Calculated properties

Task: estimate the r2SCAN+D3(BJ) result for BrI3MgZn (P1).
Answer: electron effective mass 0.39 m_e

Q: What does PBEsol give for Be4OS3 (Cm)?
A: The electron effective mass is 0.71 m_e.

Q: What does r2SCAN give for AlF8In2Y (P-1)?
A: The electron effective mass is 1.03 m_e.

Q: What does r2SCAN give for AlCuInLiSe4 (I-4)?
A: The electron effective mass is 0.20 m_e.

Task: estimate the r2SCAN result for Br2HIRb4 (P2/m) (remark: doubtful).
Answer: electron effective mass 0.96 m_e

Task: estimate the r2SCAN result for BiHf2NaO6 (Imm2).
Answer: electron effective mass 0.61 m_e

Q: What does r2SCAN+rVV10 give for O4Pb3Sr (Pm)?
A: The electron effective mass is 0.35 m_e.

Q: What does HSE06 give for As3Cd2Ge2P (C2)?
A: The electron effective mass is 0.05 m_e.

Q: What does PBEsol give for Cu2KRbTe4Zr (P2)?
A: The electron effective mass is 0.54 m_e.

Task: estimate the r2SCAN+D3(BJ)-ATM result for AlCu2InS2Se2 (P1).
Answer: electron effective mass 0.15 m_e

Task: estimate the LDA result for Ba3OS2 (P-3m1).
Answer: electron effective mass 0.44 m_e

Task: estimate the r2SCAN result for CsHSe (P21/m).
Answer: electron effective mass 0.38 m_e

Task: estimate the r2SCAN result for Ga2SSe2 (Cm).
Answer: electron effective mass 0.20 m_e

Task: estimate the mTASK result for Pb4Cd2S3Se3 (C2/m).
Answer: electron effective mass 0.24 m_e

Q: What does LDA give for Ca2SnTe3 (P-3m1)?
A: The electron effective mass is 0.20 m_e.

Q: What does BLYP give for Ca4ClPTe2 (I4/mmm)?
A: The electron effective mass is 0.40 m_e.

Q: What does r2SCAN give for LiMg3O4Rb (Cm)?
A: The electron effective mass is 0.39 m_e.

Q: What does LDA give for Cd2O4Zr (Imma)?
A: The electron effective mass is 0.31 m_e.

Q: What does r2SCAN give for Nb2S5 (C2/c)?
A: The electron effective mass is 0.27 m_e.

Task: estimate the r2SCAN result for InLa2O6Ti (R-3).
Answer: electron effective mass 1.80 m_e

Task: estimate the r2SCAN+SOC result for BrCs2I5Pb2 (Amm2).
Answer: electron effective mass 0.15 m_e

Q: What does r2SCAN give for BrI2La (P21/m) (remark: doubtful)?
A: The electron effective mass is 4.26 m_e.

Task: estimate the mBJ result for MgCdO2 (R3m).
Answer: electron effective mass 0.40 m_e

Q: What does r2SCAN give for Ba2CaPbS4 (P2/m) (remark: doubtful)?
A: The electron effective mass is 0.50 m_e.